First-principles data

According to HSE06 + spin-orbit coupling, CB electrons in BaLaCuTeSe$_{2}$ (No. 63) has a thermoelectric power (TEP) at 900 K with doping of 1e+18 per cubic centimetre of -572 μV K⁻¹, a thermoelectric power (TEP) at 900 K with doping of 1e+19 per cubic centimetre of -375 μV K⁻¹, a thermoelectric power (TEP) at 900 K with doping of 1e+20 per cubic centimetre of -188 μV K⁻¹ and a thermoelectric power (TEP) at 900 K with doping of 1e+21 per cubic centimetre of -58 μV K⁻¹.

At the HSE06 + spin-orbit coupling level, electrons in Ca2GeSe3 (Immm) shows a thermoelectric power (TEP) at 900 K with doping of 1e+18 per cubic centimetre of -623 μV K⁻¹, a thermoelectric power (TEP) at 900 K with doping of 1e+19 per cubic centimetre of -425 μV K⁻¹, a thermoelectric power (TEP) at 900 K with doping of 1e+20 per cubic centimetre of -232 μV K⁻¹ and a thermoelectric power (TEP) at 900 K with doping of 1e+21 per cubic centimetre of -76 μV K⁻¹.

At the r²SCAN + spin-orbit coupling level, electrons in WSe2 (P63mc) (remark: The undoped crystal's own electrons and holes change the coefficient by 10 μV/K or more up to 10¹⁸ per cm³ at 900 K, and the second set's often at heavier doping and lower temperature too. Those values hang on the gap, and on giving electrons and holes the same relaxation time. r2SCAN usually makes a gap too narrow. HSE06 gives these bands a gap of 1.46 eV) shows a thermoelectric power (TEP) at 900 K with doping of 1e+18 per cubic centimetre of -682 μV K⁻¹, a thermoelectric power (TEP) at 900 K with doping of 1e+19 per cubic centimetre of -541 μV K⁻¹, a thermoelectric power (TEP) at 900 K with doping of 1e+20 per cubic centimetre of -346 μV K⁻¹ and a thermoelectric power (TEP) at 900 K with doping of 1e+21 per cubic centimetre of -169 μV K⁻¹.

At the r²SCAN + spin-orbit coupling level, electrons in W3MoSe6S2 (P3m1) (remark: The undoped crystal's own electrons and holes change the coefficient by 10 μV/K or more up to 10¹⁸ per cm³ at 600 K and up to 10¹⁹ at 900 K, and the second set's often at heavier doping and lower temperature too. Those values hang on the gap, and on giving electrons and holes the same relaxation time. r2SCAN usually makes a gap too narrow. HSE06 gives these bands a gap of 0.78 eV) shows a thermoelectric power (TEP) at 900 K with doping of 1e+18 per cubic centimetre of -152 μV K⁻¹, a thermoelectric power (TEP) at 900 K with doping of 1e+19 per cubic centimetre of -302 μV K⁻¹, a thermoelectric power (TEP) at 900 K with doping of 1e+20 per cubic centimetre of -157 μV K⁻¹ and a thermoelectric power (TEP) at 900 K with doping of 1e+21 per cubic centimetre of -77 μV K⁻¹.

At the HSE06 + spin-orbit coupling level, electrons in Ca4Nb2O9 (P21/c) shows a thermoelectric power (TEP) at 900 K with doping of 1e+18 per cubic centimetre of -744 μV K⁻¹, a thermoelectric power (TEP) at 900 K with doping of 1e+19 per cubic centimetre of -546 μV K⁻¹, a thermoelectric power (TEP) at 900 K with doping of 1e+20 per cubic centimetre of -349 μV K⁻¹ and a thermoelectric power (TEP) at 900 K with doping of 1e+21 per cubic centimetre of -160 μV K⁻¹.

At the r²SCAN + spin-orbit coupling level, positive charge carriers (holes) in silver hexafluorotitanate (Ag$_{2}$TiF$_{6}$) (No. 136) (remark: The holes are so heavy that they may hop rather than move in bands, which the calculation assumes) shows a thermoelectric power (TEP) at 900 K with doping of 1e+18 per cubic centimetre of 890 μV K⁻¹, a thermoelectric power (TEP) at 900 K with doping of 1e+19 per cubic centimetre of 692 μV K⁻¹, a thermoelectric power (TEP) at 900 K with doping of 1e+20 per cubic centimetre of 494 μV K⁻¹ and a thermoelectric power (TEP) at 900 K with doping of 1e+21 per cubic centimetre of 295 μV K⁻¹.

According to HSE06 + spin-orbit coupling, holes in BaAu2SnSe3S (P1) has a thermoelectric power (TEP) at 900 K with doping of 1e+18 per cubic centimetre of 560 μV K⁻¹, a thermoelectric power (TEP) at 900 K with doping of 1e+19 per cubic centimetre of 363 μV K⁻¹ and a thermoelectric power (TEP) at 900 K with doping of 1e+20 per cubic centimetre of 176 μV K⁻¹.

At the HSE06 + spin-orbit coupling level, CB electrons in B$_{2}$CS (No. 122) shows a thermoelectric power (TEP) at 900 K with doping of 1e+18 per cubic centimetre of -614 μV K⁻¹, a thermoelectric power (TEP) at 900 K with doping of 1e+19 per cubic centimetre of -417 μV K⁻¹, a thermoelectric power (TEP) at 900 K with doping of 1e+20 per cubic centimetre of -228 μV K⁻¹ and a thermoelectric power (TEP) at 900 K with doping of 1e+21 per cubic centimetre of -78 μV K⁻¹.

According to r²SCAN + spin-orbit coupling, electrons in B4C (Cm) has a thermoelectric power (TEP) at 900 K with doping of 1e+18 per cubic centimetre of -752 μV K⁻¹, a thermoelectric power (TEP) at 900 K with doping of 1e+19 per cubic centimetre of -554 μV K⁻¹, a thermoelectric power (TEP) at 900 K with doping of 1e+20 per cubic centimetre of -357 μV K⁻¹ and a thermoelectric power (TEP) at 900 K with doping of 1e+21 per cubic centimetre of -173 μV K⁻¹.

At the r²SCAN + spin-orbit coupling level, positive charge carriers (holes) in monoclinic gallium sesquisulfide shows a thermoelectric power (TEP) at 900 K with doping of 1e+18 per cubic centimetre of 747 μV K⁻¹, a thermoelectric power (TEP) at 900 K with doping of 1e+19 per cubic centimetre of 548 μV K⁻¹, a thermoelectric power (TEP) at 900 K with doping of 1e+20 per cubic centimetre of 351 μV K⁻¹ and a thermoelectric power (TEP) at 900 K with doping of 1e+21 per cubic centimetre of 158 μV K⁻¹.

At the HSE06 + spin-orbit coupling level, CB electrons in Ca$_{5}$Si$_{2}$N$_{6}$ (No. 15) shows a thermoelectric power (TEP) at 900 K with doping of 1e+18 per cubic centimetre of -563 μV K⁻¹, a thermoelectric power (TEP) at 900 K with doping of 1e+19 per cubic centimetre of -368 μV K⁻¹, a thermoelectric power (TEP) at 900 K with doping of 1e+20 per cubic centimetre of -193 μV K⁻¹ and a thermoelectric power (TEP) at 900 K with doping of 1e+21 per cubic centimetre of -87 μV K⁻¹.

At the HSE06 + spin-orbit coupling level, positive charge carriers (holes) in Ba$_{2}$InO$_{3}$Cl (No. 129) shows a thermoelectric power (TEP) at 900 K with doping of 1e+18 per cubic centimetre of 644 μV K⁻¹, a thermoelectric power (TEP) at 900 K with doping of 1e+19 per cubic centimetre of 445 μV K⁻¹, a thermoelectric power (TEP) at 900 K with doping of 1e+20 per cubic centimetre of 248 μV K⁻¹ and a thermoelectric power (TEP) at 900 K with doping of 1e+21 per cubic centimetre of 78 μV K⁻¹.